Calculations on trigonal Ge5Si3 in No. 156 (+0.5% strain applied along the [11-20] axis) with Tersoff (force field) yield a cell volume per atom of 21.7 Å^3/atom.